Calculated properties

ωB97X-D3(BJ) gives the gas-phase protolysis Ti(N(CH3)2)2Cl2 + N2H4 → Ti(N(CH3)2)2(NH2NH)Cl + HCl a Ti–Cl bond distance (reacting bond, first reactant) of 2.23 Å, a BO_Mayer(Ti–Cl) of the reacting bond in reactant 1 of 1.03, a Ti partial charge in the first reactant (Hirshfeld scheme) of 0.45 e, an internuclear distance of the reacting H–N bond in the second reactant of 1.02 Å and a Mayer bond order (MBO) of the reactive H–N bond in the second reactant of 0.99.

r2SCAN+rVV10 gives a free-standing (011) slab of monoclinic (P21/c) HfO$_{2}$ with 8 cation layers (surface peroxide formed by adding 3 O to each face of the 37 Å² cell) (remark: not checked against measurements; the k-mesh can miss a band edge) an electron affinity measured from the bulk E$_{C}$ to the mean of the two surface vacuum levels of 3.92 eV.

LAK on r2SCAN geometries predicts that an H atom (neighbours Zn at 1.53 Å (which has 3 O), Ga at 2.00 Å (3 O); nearest O at 2.44 and 2.62 Å) at an O vacancy holding two H (charge 0; as two H on metals; the missing O was bonded to 1 In, 1 Ga and 1 Zn; nearest metals Ga at 1.8 Å, Zn at 1.9 Å, In at 2.2 Å, Ga at 3.2 Å and Ga at 3.5 Å) in amorphous In-Ga-Zn-O (In:Ga:Zn = 3:2:1) (remark: such values missed their lab check, which had only other elements; a learned potential made the glass) has a ²H QCC (C_Q) of 0.082 MHz and an asymmetry η$_{Q}$ of the quadrupole coupling tensor of 0.19.

RPBE//r2SCAN+rVV10 predicts that the etch step F2(g) → F (on the site's neighbour Si) + F (on the site's own Si), with the surface's Si-Si (the named bond) parted (the first reaction of F2 near the Si-Si back bond of (*GeH)(*Si)2SiH) on (2×1)-reconstructed Si$_{0.5}$Ge$_{0.5}$(100) surface with each dimer atom terminated by one hydrogen atom (near the site: one Si that starts bonded to Si at 2.35, Si at 2.36, Si at 2.40 and Ge at 2.41 Å, 1.22 nm² cell) (remark: not checked against measurements; one random arrangement of the alloy) has a reaction energy from separated reactants to product of -6.16 eV.

hybrid DFT (HSE06) predicts that Ga incorporated on the Si sublattice complexed with a C-on-Si antisite defect in 4H-silicon carbide (ground-state configuration in each charge state) (remark: not checked against measurements) has a ΔE^f (q = -1, E$_{F}$ = E$_{v}$, hydrostatic, ΔV/V$_{0}$ = -1.5%) of -126 meV, a ΔE^f (q = -1, E$_{F}$ = E$_{v}$, hydrostatic, ΔV/V$_{0}$ = +1.5%) of 120 meV, a change in defect formation energy at -2% biaxial strain in the (001) plane for charge state -1, with the Fermi level at the VBM of -425 meV, a change in defect formation energy at +2% biaxial strain in the (001) plane for charge state -1, with the Fermi level at the VBM of 190 meV, a strain-induced shift in formation energy for the lowest-energy defect orientation, uniaxial stress along [100], -1% strain, q = -1, E$_{F}$ = E$_{VBM}$ of -134 meV and a strain-induced shift in formation energy for the lowest-energy defect orientation, uniaxial stress along [100], +1% strain, q = -1, E$_{F}$ = E$_{VBM}$ of 20 meV.

ωB97M-V/SMD//B3LYP-D4 gives the aqueous cleavage of the Ge-O bond of Ge(OH)3-OSiH3 (a cluster model of SiGe's oxide) by F⁻ (1 further explicit water, etchant at 1 mol/L, associative path) (remark: this method missed its lab check; with so few waters the barrier may be far off) a Gibbs free energy barrier at 25 °C (largest rise from the reactants or any preceding minimum) of 61.1 kJ mol⁻¹, a base-10 logarithm of the per-bond Eyring rate in s⁻¹ at 25 °C and an etchant concentration of 1 mol L⁻¹ of 2.1 and a decimal logarithm of the second-order Eyring rate coefficient per bond in dm³ mol⁻¹ s⁻¹ at 25 °C and infinite dilution of 8.9.

HISS gives Si on Ga's site with added H near the interface of pseudomorphic Al0.25Ga0.75N on GaN(0001) (3.6 Å inside GaN from interface 1, Al$_{0.25}$Ga$_{0.75}$N/GaN on the (0001) Ga face) (remark: one site in one model; shallow levels aren't counted; the passivant doesn't stay bonded at the defect) an equilibrium charge state with E$_{F}$ = E$_{VBM}$ of GaN of 2 e and a most stable defect charge when the Fermi energy is at the bottom of the GaN conduction band of 0.00 e.

DFT (r2SCAN) gives Hf (hafnium) (P6$_{3}$/mmc) (shear plane (10$\bar{1}$0), shear direction [$\bar{1}$2$\bar{1}$0], remaining stresses zero) a τ$_{true}$ at shear strain γ = 1.4% of 0.86 GPa, a τ$_{true}$ at shear strain γ = 3.5% of 2.10 GPa, a τ$_{true}$ at shear strain γ = 7% of 3.95 GPa, a τ$_{true}$ at shear strain γ = 8.8% of 4.65 GPa, a τ$_{true}$ at shear strain γ = 10.5% of 5.08 GPa and a τ$_{true}$ at shear strain γ = 11.2% of 5.11 GPa.

HSE06+D3(BJ)//r2SCAN+rVV10 predicts that a single Ge adatom on bare AlN(10-10) (remark: not checked against measurements) has an adatom adsorption energy E$_{ads}$ (gas-phase atom as zero, negative if bound) of -3.008 eV.

r2SCAN with semicore states gives the 48 In atoms in amorphous ternary oxide containing indium and gallium in a mole ratio of 2 to 1 (defect-free quenched configuration #7) (remark: such values missed their lab check, which had only other elements; a learned potential made the glass) an overall mean magnitude of the ¹¹⁵In NMR quadrupolar coupling C_Q of 224 MHz, an average absolute ¹¹⁵In NQCC (C_Q) across the 13 sites bonded to 5 O atoms of 219 MHz and an average absolute ¹¹⁵In NQCC (C_Q) across the 32 sites bonded to 6 O atoms of 231 MHz.

rev-vdW-DF2 on r2SCAN+rVV10 geometries gives the reaction P-O + HBr → P-Br + H-O of one molecule with one P-O bond in glassy phosphosilicate network of composition Si$_{32}$P$_{4}$O$_{74}$ with 0.125 P atoms per Si (one representative bond, r = 1.56 Å, attacked atom P (neighbors O ×4), leaving atom O (neighbors P ×1, Si ×1, bond angle 127°)) (remark: the same calculation in r2SCAN+rVV10 missed its lab check on reaction energies; the glass is a bond-switching model) a Δ$_{r}$E relative to the infinitely separated molecule and glass, negative if exoergic of 0.60 eV.

BEEF-vdW on rescaled rev-vdW-DF2 geometries gives interstitial P in the subsurface of ferromagnetic Ni(100) (1.8 phosphorus atoms per nm², in the most stable of the sites lying 2.15 to 4.3 Å under the surface) (remark: the same calculation in rev-vdW-DF2 missed its lab check on pure metals) an E$_{abs}$(P) vs. PH$_{3}$(g) − 3/2 H$_{2}$(g) (exothermic if < 0) of 1.00 eV and an energy difference ΔE with respect to P at the surface adsorption site of 3.19 eV.

hybrid DFT (HSE06) predicts that Ga on Zn's site next to a vacancy of In in InGaZnO4 (P2/m) (with its cations ordered, on the In site with 6 O neighbours at a mean 2.19 Å, net spin 1 μB at charge +1 and 2 μB at charge 0, in a metastable form at charge +1) (remark: may be a broken-symmetry spin state; one charge is never the lowest (negative U); the same atoms are lower as another defect; such values missed their lab check) has an effective vibrational energy ħΩ of the charge +1 state along the +1/0 configuration coordinate of 26 meV, an energy released on relaxing charge state 0 from the equilibrium geometry of charge state +1 to its own of 1.20 eV, a Huang-Rhys parameter for charge state 0, from the relaxed geometry of charge state +1 of 34 and an effective vibrational energy ħΩ of the charge 0 state along the +1/0 configuration coordinate of 31 meV.

hybrid DFT (HSE06) predicts that In incorporated on the Ga sublattice complexed with Be incorporated on the Ga sublattice in beta-gallium oxide (C2/m) (charge 0, spin 1/2, on the Ga site with 4 O at a mean 1.84 Å and the Ga site with 6 O at a mean 2.00 Å, about C1 symmetry, nucleus: O with 3 Ga at 1.85 to 1.94 Å, 2.77 Å from the atom with the most spin) has a ¹⁷O principal hyperfine coupling constant (smallest in magnitude) of 0.33 MHz, a ¹⁷O A-tensor eigenvalue of intermediate magnitude of 0.44 MHz, a ¹⁷O HFC principal value A$_{ii}$ (greatest in magnitude) of -11.4 MHz and a core-polarisation term of the isotropic ¹⁷O HFCC of 2.93 MHz.

PBEsol on r2SCAN geometries predicts that P_Ru substitutional defect in amorphous Ru$_{70}$Ta$_{30}$ (mean across local environments, one per site) (remark: the same calculation in r2SCAN missed its lab check; a learned potential made the glass; sites were chosen for an easy hop of the host's atom) has a vacancy-mechanism activation energy referenced to Ru self-diffusion, ΔE$_{m}$ − E$_{b}$ with E$_{b}$ positive for attraction of -0.25 eV.

r2SCAN on HSE06 geometries gives Te on P's site next to a vacancy of Ga in zinc-blende GaP (F-43m) (charge +1, spin 3/2, about C3v symmetry, nucleus: P with 4 Ga at 2.35 to 2.38 Å, 6.68 Å from the atom with the most spin, mean of 3 alike) (remark: the ground state is unsure) a spin density integrated over the atom's Voronoi cell of 0.015 electrons.